Computed values

r²SCAN gives calcium metagermanate (001) in C2/c, no. 15 (5.4 Å slab) a conduction band minimum below the vacuum level of 2.46 eV. LDA gives strontium zincate (10-10) in P3$_{1}$21, no. 152 (6.5 Å slab) a conduction band minimum below the vacuum level of 1.84 eV. r²SCAN+SOC gives the (101) surface of Ag2HgBr4 in I-42m (10.7 Å film) a conduction band minimum below the vacuum level of 4.87 eV. HSE06 predicts that TiSiC$_{2}$ (11-20) in R3m, no. 160 (7.9 Å slab) (remark: doubtful: the cells may differ in a second way, such as a distortion that only some of them made, so their differences needn't come from the stated change) has a conduction band minimum below the vacuum level of 3.68 eV. HSEsol gives the (100) surface of In2GaAs2Sb in I-4m2 (8.6 Å film) a conduction band minimum below the vacuum level of 3.88 eV. LDA gives In$_{2}$SnO$_{5}$ (001) in Cmcm, no. 63 (15.7 Å slab) a conduction band minimum below the vacuum level of 5.48 eV. SCAN predicts that an ultrathin sheet of TiSn$_{3}$S$_{2}$Se$_{6}$ has a conduction band minimum below the vacuum level of 5.89 eV. WC predicts that ScZrTaO$_{6}$ (100) in P4$_{2}$nm, no. 102 (7.2 Å slab) has a conduction band minimum below the vacuum level of 4.05 eV.